DFT results

We ran r2SCAN meta-GGA on amorphous Ta50C25N25 with one added Bi atom (largest-void insertion with ionic relaxation, mean of the per-site values) (remark: a learned potential made the glass) and found that its Q_B(Bi), relaxed site is -0.25 e, its Bader volume of Bi at its equilibrium site is 24.0 Å3, its local magnetic moment of Bi in the relaxed position is 0 Bohr magnetons and its first-neighbour distance of the Bi atom at its local energy minimum is 2.50 Å. When an extra Bi atom in amorphous Ti42Si8N50 (relaxed from the largest voids, mean over sites) is calculated with r2SCAN meta-GGA (remark: a learned potential made the glass), the Bader charge of Bi at the saddle point of the lowest-barrier hop is -0.27 e, the Bader volume of Bi at the saddle point of the lowest-barrier hop is 30.3 Å3, the magnetic moment of Bi at the saddle point of the lowest-barrier hop is 0 Bohr magnetons and the distance between Bi and the closest neighboring atom at the saddle point of the lowest-barrier jump is 2.48 Å. We ran r2SCAN meta-GGA on Bi_Ti in titanium trialuminide (space group I4/mmm, no. 139) and found that its q_Bader(Bi) is -0.78 e, its μ(Bi) is 0 Bohr magnetons, its relaxation volume ΔV_rel is 18.4 Å3 and its minimum Bi-Al distance is 2.85 Å. When an extra Bi atom in amorphous TiSi (relaxed from the largest voids, mean over sites) is calculated with r2SCAN meta-GGA (remark: a learned potential made the glass), the Q_B(Bi), relaxed site is -0.67 e, the Bader volume of Bi at its equilibrium site is 26.2 Å3, the local magnetic moment of Bi in the relaxed position is 0 Bohr magnetons and the first-neighbour distance of the Bi atom at its local energy minimum is 2.72 Å. When Bi_N in dimolybdenum nitride (space group I4_1/amd, no. 141) is calculated with r2SCAN meta-GGA, the q_Bader(Bi) is -0.51 e, the μ(Bi) is 0 Bohr magnetons, the relaxation volume ΔV_rel is 27.5 Å3, the minimum Bi-Mo distance is 2.48 Å and the minimum Bi-N distance is 2.92 Å. When Bi on Ta's site in amorphous Ta4N5 (mean over sites) is calculated with r2SCAN meta-GGA (remark: a learned potential made the glass), the QTAIM charge of Bi is 0.80 e, the volume enclosed by the zero-flux surfaces around Bi is 21.4 Å3, the magnetic moment per Bi atom is 0 Bohr magnetons and the minimum interatomic distance to Bi is 2.31 Å. When Bi_Si in zirconium disilicide (space group Cmcm, no. 63) (energetically preferred site among the inequivalent ones) is calculated with r2SCAN meta-GGA, the q_Bader(Bi) is -0.42 e, the μ(Bi) is 0 Bohr magnetons, the relaxation volume ΔV_rel is 14.1 Å3, the minimum Bi-Si distance is 2.78 Å and the minimum Bi-Zr distance is 2.91 Å.